Simulation summary

| Compound | Space group | Case | Method | Remark | Result |
|---|---|---|---|---|---|
| Sr2YTaO6 (strontium yttrium tantalate) | #14 | - | GGA-PBEsol | - | energy of formation -3.26 eV per atom |
| Nb2CrRuN2 | P4mm | (110) surface, 6.4 Å film | r²SCAN | - | calculated band gap 0.00 eV |
| Cs2TcFCl5 | #107 | - | mBEEF | doubtful: the average over energy may be far from the value at the Fermi level itself, and can even change the other way | density of states within about 0.4 eV of the Fermi level 0.895 states/eV per atom |
| IrAl2O6 | #136 | neutral aluminum on the iridium site (AlIr), 36-atom cell | rMS-RPBEl | - | density of states within about 0.4 eV of the Fermi level 0.387 states/eV per atom |